DFT results

## SnSiO4 (space group Cmmm), -1.5% biaxial strain in the (010) plane
PBEsol results
static dielectric constant ε_0: 13

## Cd5SeTe4 (space group I4/mmm)
r2SCAN results
unit-cell edge length a: 4.244 Å
c lattice constant: 30.24 Å
theoretical density: 7.020 g/cm3
avg. NN distance r_NN: 2.931 Å
shortest center-to-vertex distance in the Se coordination polyhedron: 2.817 Å
longest Se–neighbour distance in the first coordination sphere: 3.001 Å